Computed values

Formula; Symmetry; Functional; Volume per atom [A^3/atom]
Cu3Ni4HfV16O48; C2, no. 5; hybrid DFT (HSE06); 13.6